Computed values

Task: estimate the HSE06@PBE result for diamond (C) (biaxially strained by -1% in the (111) plane).
Answer: computed energy gap 5.30 eV
As measured, unstrained C (diamond, Fd-3m) has a band gap of 5.5 eV (298 K).